{"compound": "WO2", "space_group": "P212121", "method": "r²SCAN+U", "bulk modulus [GPa]": 246}
{"compound": "B1 MgSe", "method": "hybrid DFT (HSE06)", "remark": "without LO-TO splitting", "highest-frequency Γ mode without LO–TO splitting [cm^-1]": 180}
{"compound": "LaO4Sr3", "space_group": "Pm-3m", "method": "DFT (r2SCAN)", "rigidity modulus [GPa]": 62, "elastic modulus (E) [GPa]": 155}
{"compound": "Bi2NOF11", "space_group": "P1", "method": "r²SCAN+rVV10", "bulk modulus [GPa]": 21}
{"compound": "In6S7", "space_group": "P2_1/m", "method": "strained cells' levels (r²SCAN, without spin-orbit coupling)", "DP constant for holes [eV]": 4.2}
{"compound": "BiLa8S7", "space_group": "Fm-3m", "method": "r²SCAN, with independent particles", "film extinction coefficient at 193 nm": 1.78, "film n at 193 nm": 2.06, "absorber thickness for OD = 3 at λ = 193 nm [nm]": 59}
{"compound": "ordered Ta1.5Nb1.5Sn", "space_group": "R32", "system": "spin-orbit: if heavy", "method": "Eliashberg theory (on r²SCAN's linear response, with PBEsol's spin-orbit correction)", "clean-limit coherence length (r2SCAN, with any SOC correction) [nm]": 3, "relative width of the superconducting gap distribution on the Fermi surface in r2SCAN, with any spin-orbit coupling correction [%]": 24, "product λ⟨ω²⟩ of EPC constant and mean square phonon frequency in r2SCAN, with any SOC correction [meV²]": 447}
{"compound": "Br8F21H7Si6Y8", "space_group": "P1", "method": "DFT (r2SCAN)", "atomic volume [Å³/atom]": 17.6}